First-principles data

LiBa2CuP2 [P-6m2] by r2SCAN meta-GGA → cell volume per atom 24.3 Å^3/atom
ordered Si₀.₅Sn₀.₅ [Cm, No. 8], at p = 3 GPa by r2SCAN meta-GGA → cell volume per atom 25.8 Å^3/atom